Q: What does DFT (LDA) give for the (110) surface of Y3Cu (P4/mmm) (12.2 Å film) (remark: doubtful: it includes the strain energy of another functional's geometry)?
A: The surface energy is 1.23 J/m².

Q: What does optPBE-vdW give for a neutral missing Ti atom (site 2 of 3) in rhombohedral Ti4Pt3 (R-3, no. 148) (28-atom cell)?
A: The density of states within about 0.4 eV of the Fermi level is 1.012 states/eV per atom.